Computed values

crystal & space group & functional & remark & excess enthalpy over a mechanical mixture of I4/mmm Ca$_{2}$ZnN$_{2}$ and I4/mmm Ca$_{2}$CdN$_{2}$ [meV per atom] \\
\hline
CdZnCa$_{4}$N$_{4}$ & Cmmm & TPSS & doubtful: it includes the strain energy of another functional's geometry & 6.471 \\